DFT results

Formula	Space group	Case	Functional	Result
ScTe2Sb3Se	R3m	(11-20) surface, 6.2 Å film	DFT-PBE	D(E) averaged from about 0.2 eV below to about 0.2 eV above E_F 0.420 states/eV per atom
α-tin(II) oxide	P4/nmm, no. 129	ultrathin sheet, thickness 1 layer	vdW-DF	cleavage energy E_cl 0.3 J/m^2